Crystal & Symmetry & Case & Theory & Remark & Result \\
\hline
SiH2Cl2* → SiHCl2* + H* step on CoSi2(111) with Si termination and 3.4 EtCp per nm² preadsorbed & - & 1.49 nm² cell & rev-vdW-DF2 & this method missed its lab check on clean surfaces' barriers; the layer has a lower arrangement that the search missed; the barrier may be too high, as the path starts above the reactants' lowest state; DFT didn't follow the whole path; the clean surface's cell may differ in width; the clean surface's value is doubtful & E_TS(covered) − E_TS(clean), both relative to the gas phase 0.63 eV \\
O vacancy next to 2 substitutional N on 2 neighboring O sites, near the interface of amorphous HfO2 on amorphous In2O3 & - & 0.6 Å into the amorphous In2O3 from interface 1 & HISS & one site in one model; a lower state of another sort isn't counted; a lower structure may be missing; includes a wider rearrangement of the stack; an unsure charge correction; not checked against measurements & ΔE_pass vs. gas-phase N2 and O2 molecules, negative if exothermic, E_F at the mid-gap of a-In2O3 2.63 eV \\
wurtzite AlN & P63mc & Y on Al's site next to Zn on Al's site, charge +1, spin 1, about C1 symmetry, nucleus: Al with 4 N at 1.87 to 1.91 Å, 4.34 Å from the atom with the most spin & DD-PBE0 on HSE06 geometries & the isotropic part lacks core polarization & ²⁷Al Fermi contact coupling A_iso -12.2 MHz; ²⁷Al dipolar hyperfine coupling b (A_∥ = a_iso + 2b) 0.58 MHz \\
the aqueous oxidation of the Ge-Si bond of GeH3-SiH3 (a cluster model of SiGe) by H2O2 with F⁻ & - & 3 further explicit waters, etchant at 1 mol/L, its parts already together, multistep oxidation & ωB97M-V/SMD//B3LYP-D4 & this method missed its lab check; no saddle was found, so a constrained structure stands in for it & relative electronic energy of TS2 (Ge-Si scission, separated reactants as zero) 19.7 kJ/mol; relative electronic energy of TS3 (Si–O bond forming, separated reactants = 0) 15.4 kJ/mol \\
α-cristobalite SiO2(101) with a single-silanol density of 4.9 nm⁻² & - & band of the antisymmetric C-H stretch of CH3 bonded to N (the higher in wavenumber of 2 such; 6 modes per cell) at the reacting site after the step La-O-H* + Hf(NMe2)4 → La-O-Hf(NMe2)3* + HNMe2 (earlier: LaCp3 binds at O-H and loses Cp as CpH, then H2O replaces the grafted group's Cp with OH, releasing CpH (twice)), 1.6 nm² cell & rev-vdW-DF2 & other bonds also changed, which the equation doesn't show; the product may have lower forms & mean bond distance of the stretching bonds 1.104 Å \\
substitutional Zr on the Cu sublattice at the Σ5 (310)/[001] STGB in θ-CuAl2 & - & one solute atom per 0.91 nm² & r2SCAN & not checked against measurements; a lower, rearranged form isn't counted; may depend strongly on the coverage & solute segregation energy to the energetically preferred site from a substitutional site in bulk CuAl2 (negative if bound) -1.41 eV \\
amorphous HfOF2 & - & reaction Hf* + 4 F* + 4 H2(g) → Hf vacancy + HfH4(g) + 4 HF(g) at a top Hf atom (originally bonded to 6 F), 1.39 nm² cell & r²SCAN+rVV10 & this method missed its lab check on which materials etch; one site of one small amorphous model & overall reaction energy, normalized per atom removed 12.58 eV \\
reaction Rh(C2H4)2(acac)* → Rh(C2H4)(acac)* + C2H4* on Rh(111) precovered with 6.4 CH3 per nm² & - & 1.57 nm² cell, acac: acetylacetonate & r²SCAN+rVV10//rev-vdW-DF2 & the same calculation in rev-vdW-DF2 missed its lab check on clean surfaces' barriers; a lower path may have been missed; DFT didn't follow the whole path; the slab's lower magnetic state isn't used & barrier height from the adsorbed reactant to the transition state 1.13 eV; E_TS relative to the gas-phase reactant 0.10 eV \\
dissociation of adsorbed Ni(CO) into adsorbed Ni and adsorbed CO on the Al-terminated NiAl(100) surface & - & - & harmonic transition-state theory on rev-vdW-DF2 & this method missed its lab check on barriers; the barrier may be too low, as DFT didn't follow the whole path & base-10 logarithm of the forward reaction rate constant in s⁻¹ at 200 °C 1.2; base-10 logarithm of the forward reaction rate constant in s⁻¹ at 300 °C 3.2; base-10 logarithm of the forward reaction rate constant in s⁻¹ at 400 °C 4.7; log10 of the backward rate constant in site⁻¹ s⁻¹ at 300 °C and unit coverages 6.1 \\
free-standing (-111) slab of monoclinic (P21/c) HfO2 with 3 cation layers & - & with 4 H2O taken up on each face per 44 Å² cell & r²SCAN+rVV10 & not checked against measurements & ⟨M–O⟩ bond length of 3-coordinated surface O atoms 2.12 Å; average Bader charge of surface O_3c -1.32 e; ⟨M–O⟩ bond length of 4-coordinated surface O atoms 2.18 Å; average Bader charge of surface O_4c -1.35 e; avg. M–OH bond length (surface OH, bound to 1 cation) 2.15 Å; average Bader charge of surface OH bonded to 1 cation -0.69 e \\
clean InAs(110) & - & reaction As2(g) → As2* (adsorption of a growth species), 1.57 nm² cell & RPBE//r²SCAN+rVV10 & not checked against measurements; includes a rearrangement of the surface & energy of adsorption (negative when energetically favourable) -0.32 eV \\
α-aluminum(III) oxide & - & C_O–Zn_Al complex, charge +1 & r2SCAN & such values missed their lab check, which had only other elements & ΔE_B(Al 2p) w.r.t. perfect bulk (initial-state approx., 1 atom, 2.1 Å from defect center) 0.35 eV; ΔE_B(Al 2p) w.r.t. perfect bulk (initial-state approx., 1 atom, 2.3 Å from defect center) -0.03 eV; ΔE_B(Al 2p) w.r.t. perfect bulk (initial-state approx., 1 atom, 2.8 Å from defect center) 0.62 eV; ΔE_B(Al 2p) w.r.t. perfect bulk (initial-state approx., 1 atom, 3.2 Å from defect center) 0.52 eV; ΔE_B(Al 2p) w.r.t. perfect bulk (initial-state approx., 1 atom, 4.8 Å from defect center) 0.63 eV \\
the reaction CH3OH* → CH2OH* + H* on Ir(111) precovered with 1.9 (MeCp) per nm² & - & 1.61 nm² cell & RPBE//rev-vdW-DF2 & - & barrier height from the adsorbed reactant to the transition state 1.14 eV; reverse activation barrier from the separately adsorbed products 0.78 eV \\
O vacancy near the interface of amorphous SiO2 on one-layer MoS2 & - & 4.5 Å into the amorphous SiO2 from interface 1, total charge 0, reaction: Si-Si + H2O → Si-OH + H-Si & RPBE & one path at one site in one model; may include a change elsewhere in the stack; the reactants have a lower arrangement; not checked against measurements & initial-state energy, E_IS, with the lone neutral site and H2O in the gas phase as the energy zero -0.10 eV \\
B4 zinc monoxide & - & Au_Zn, net spin 1 μB at charge +2 and 0 μB at charge +1 & HISS + one-dimensional multiphonon theory with HSE06 coupling & such values missed their lab check badly, and real capture can be far faster & σ_p(T = 300 K) for direct multiphonon capture of a hole at a defect of charge +1 5.6e-18 cm² \\
C dangling bond (backed by three Si, a C adatom over a second-layer C) with added Cl near the interface of SiO2 on the polar faces of 4H-SiC & - & 0.4 Å into the amorphous SiO2 from interface 1, the Si face, (0001), of 4H-SiC against SiO2 & HISS & one site in one model; the site was built around H, so may be tight; a lower structure may be missing; the passivant also bonds to other atoms; the defect moves or rebonds away from this site; not checked against measurements & binding energy of Cl relative to the gas-phase atom (Fermi energy at the valence-band maximum of 4H-SiC, positive if favourable) 2.53 eV \\
a regular Si-O bond near the interface of SiO2 on the polar faces of GaN & - & 1.4 Å into the amorphous SiO2 from interface 2, the N face, (000-1), of GaN against SiO2, total charge 0, reaction: Si-O + H2 → Si-H + H-O & HISS & one path at one site in one model; the bonds that change differ from those named; may include a change elsewhere in the stack; not checked against measurements & forward activation energy 3.24 eV; backward barrier 1.62 eV; energy of reaction (final minus initial state) 1.62 eV \\
H2O2 + Al(OH)2(PH2)(H2O) reaction yielding H2O + Al(OH)2(OPH2)(H2O) in water & - & undissociated molecules at 1 mol/L in pure water, no explicit solvent & DLPNO-CCSD(T)/CBS//B3LYP-D4 plus ωB97M-V/SMD solvation & checked against only a few measurements & change in Gibbs energy on reaction at 25 °C -419.1 kJ/mol \\
Al/TaC(100) (single adatom, bare surface) & - & - & transition-state theory on rev-vdW-DF2 with r²SCAN+rVV10's prefactor & the same calculation in r2SCAN+rVV10 missed its lab check on barriers & site-to-site jump frequency per path along the easiest direction at 25 °C 1.1e+06 s⁻¹; site-to-site jump frequency per path along the easiest direction at 100 °C 2.1e+07 s⁻¹; site-to-site jump frequency per path along the easiest direction at 250 °C 6.1e+08 s⁻¹; site-to-site jump frequency per path along the easiest direction at 400 °C 4e+09 s⁻¹ \\
bare (0001)-oriented Ru & - & band of the umbrella of CH3 bonded to N (mixed with the antisymmetric deformation of CH3 bonded to N; 10 modes per cell) at the reacting site after the step Ta(NMe2)5 → Ta(NMe2)4* + NMe2*, 1.0 nm² cell & rev-vdW-DF2 & not checked against measurements; the product may have lower forms & IR intensity per cell with the field normal to the surface 4.2 km/mol \\
H-Ge(111) surface with each top Ge atom singly terminated & - & etch step (*Ge)SiI3 + H2O(g) → *GeH + SiI3(OH)(g) (H2O breaking the last Si-Ge back bond), 1.25 nm² cell & transition-state theory on rev-vdW-DF2//r²SCAN+rVV10 & r2SCAN+rVV10 missed its lab check on barriers & common logarithm of the rate in s⁻¹ per empty site for crossing the barrier from the gas at 1 Torr and 25 °C -20.9; common logarithm of the rate in s⁻¹ per empty site for crossing the barrier from the gas at 1 Torr and 250 °C -11.0; common logarithm of the rate in s⁻¹ per empty site for crossing the barrier from the gas at 1 Torr and 600 °C -5.6; log10 of the rate constant in s⁻¹ for passage from the adsorbed state through the TS at 25 °C -15.3; log10 of the rate constant in s⁻¹ for passage from the adsorbed state through the TS at 250 °C -4.4 \\
Zr at the Σ13 (431)[-111] symmetric tilt grain boundary in fcc Cu & - & one solute atom per 0.98 nm² & PBEsol & only its sign in r2SCAN was checked against measurements & ΔW_sep per solute atom (Rice-Wang), solute at the most stable site of either fracture surface, negative for embrittlement 0.89 eV \\
BN & F-43m & interstitial W, neutral, 1e20 defects/cm³, 300 K, relaxation-time approximation & r²SCAN + T-matrix and Boltzmann transport & this method missed its lab check & ν at 50% cumulative κ_L 11 THz; phonon mean-free-path threshold below which 50% of heat conduction occurs 34 nm \\
perovskite BaTiO3 with 2 Gd for Ba and 1 Ba vacancy in 8 formula units & - & lowest arrangement found, stress-free, space group P4mm, pseudocubic axes a ≤ b ≤ c & PBEsol & the same calculation in PBEsol on the r2SCAN+rVV10 structure missed its lab check; functionals give different forms of the perovskite cell & optical dielectric constant along the a axis 5.93; high-frequency dielectric constant along b 5.93; optical dielectric constant along the c axis 5.05 \\
amorphous In-Zn oxide (In:Zn = 1:2) & - & O atom (bonded to 2 In and 2 Zn; 3.01 Å from the defect) at interstitial H (charge -1; as H on metal; nearest metals Zn at 1.6 Å, Zn at 1.7 Å, Zn at 3.2 Å, Zn at 3.2 Å and Zn at 3.2 Å) & HSE06 on r²SCAN geometries & such values missed their lab check; a learned potential made the glass; usually not the lowest form at this charge & C_Q(¹⁷O) -2.09 MHz \\
gaseous NbCl5(thf) & - & name: pentachloro(tetrahydrofuran)niobium & ωB97M-V//ωB97X-D3(BJ) & - & E(cation, optimized) − E(cation, neutral geometry) -1.04 eV; anion energy change on optimisation from the neutral molecule's geometry -0.38 eV \\
elemental silicon-I & - & Pt_i, net spin 1 μB at charge +1 and 0 μB at charge 0 & HSE06 & - & configuration-coordinate difference ΔQ between the q = +1 and q = 0 equilibrium geometries 1.20 amu^½ Å; maximum displacement of any atom between the q = +1 and q = 0 geometries 0.08 Å \\
amorphous oxide with a metal composition of In:Ga:Zn = 3:2:1 & - & Zn atom (bonded to 4 O; 2.96 Å from the defect) at interstitial H (charge -1; as H on metal; nearest metals In at 1.8 Å, Ga at 2.4 Å, Ga at 2.9 Å, In at 2.9 Å and Zn at 3.0 Å) & HSE06 on r²SCAN geometries & such values missed their lab check; a learned potential made the glass; usually not the lowest form at this charge & ⁶⁷Zn quadrupole coupling C_Q (eQV_zz/h) 23.4 MHz \\
pristine β-Si3N4(10-10) & - & O atom (bonded to C) of intact adsorbed CO, coverage 0.76 per nm² & r²SCAN ΔSCF on r²SCAN+rVV10 geometries & its lab check passed, but had no case like this; a bond of the surface opens; less sure, as electrons probably drifted into a level that the hole pulls down & O 1s core-level binding energy (CLBE, from the surface's pre-adsorption vacuum level, aligned to one measured peak) 537.12 eV \\
single adatom of Bi at a step of type A (square microfacet) on Co(0001) & - & - & RPBE & the same calculation in r2SCAN+rVV10 missed its lab check on barriers & terrace hopping barrier, upper terrace 0.055 eV; diffusion barrier for hopping along the lower step edge 0.257 eV; descent saddle-point energy for the hop mechanism, relative to the upper-edge adsorption site 0.523 eV; ES barrier for descent by hopping, E_saddle(step) − E_saddle(terrace) 0.460 eV; energy barrier for an adatom at the upper step edge to descend by exchange with a step-edge atom 0.493 eV; step-edge (Ehrlich–Schwoebel) barrier for interlayer exchange, descent saddle minus terrace saddle 0.430 eV \\
amorphous oxide with a metal composition of In:Ga:Zn = 2:1:1 & - & O atom (bonded to 1 Ga and 2 Zn; 3.11 Å from the defect) at an O vacancy holding one H (charge -1; as H on metal; the missing O was bonded to 1 In, 1 Ga and 1 Zn; nearest metals Ga at 1.5 Å, In at 1.9 Å, Zn at 2.4 Å, Ga at 3.4 Å and Ga at 3.6 Å) & HSE06 on r²SCAN geometries & such values missed their lab check; a learned potential made the glass; it may ionize in a larger cell; metals trap two of the electrons, and in HSE06 such forms are almost never as stable as charge +1 & C_Q(¹⁷O) 4.36 MHz \\
(0001)-oriented hexagonal La2O3 with a hydroxylated surface carrying 10.0 OH sites per nm² & - & N atom (in C6H6N; bonded to H and C, and to 2 La of the surface) of the adsorbed product of the step OH* + aniline → NHPh* + H2O, coverage 0.83 per nm² & PBEsol ΔSCF on r²SCAN+rVV10 geometries & not checked against measurements; one of several forms of this termination; the surface is metastable, as it has a lower form; the product may have lower forms; a little less sure, as it converged slowly & N 1s core-electron binding energy shift ΔCEBE relative to N with 2 H and C as bonded neighbours in aniline vapour -4.43 eV \\